Calculated properties

Calculations on WMoS4 in R3m (under uniaxial strain of +1.5% in the [1-100] direction) with GFN1-xTB (tight binding) (remark: doubtful: it relaxed to a cell whose proportions differ from the given one's by over 8%) yield an energy difference ΔE with respect to the unstrained lattice of 1.911 meV/atom and a σ_uniaxial (tensile > 0) of 2.374 GPa.
With EAM (force field), we obtain for Fe2CoNi in P4/mmm (under uniaxial strain of +0.5% in the [001] direction) (remark: doubtful: it relaxed to a cell whose proportions differ from the given one's by over 8%) an energy difference ΔE with respect to the unstrained lattice of 0.043 meV/atom and a σ_uniaxial (tensile > 0) of 0.260 GPa.